DFT results

Zr<sub>6</sub>Os<sub>7</sub>Ga<sub>16</sub> [Fm-3m] was studied in r2SCAN, where its absorption of a small sphere in water (400 to 700 nm) equals 20 μm²/μm³ and its absorption of a small sphere in water (700 to 1350 nm) equals 4.9 μm²/μm³.